Simulation summary

When an O vacancy with added N near the interface of amorphous HfO2 on amorphous In2O3 (1.0 Å into the amorphous HfO2 from interface 1) is calculated with HISS (remark: one site in one model; one charge is only metastable; includes a wider rearrangement of the stack; the same calculation in HSE06 missed its lab check), the thermodynamic charge-state transition energy (+2/+1) measured from the valence band top of amorphous In$_{2}$O$_{3}$ is 3.24 eV.